TiCrC2 (P63/mmc) | r²SCAN+DMFT at 600 K with a fixed double counting, paramagnetic | gap in the paramagnetic DMFT spectral function 0.0 eV | DMFT mass renormalization 1.12 | DMFT Sommerfeld coefficient Cel/T per formula unit 1.0 mJ/(mol K²) | largest equal-time local moment along one axis in DMFT 1.85 Bohr magnetons | largest long-lived local moment along one axis in paramagnetic DMFT 0.07 Bohr magnetons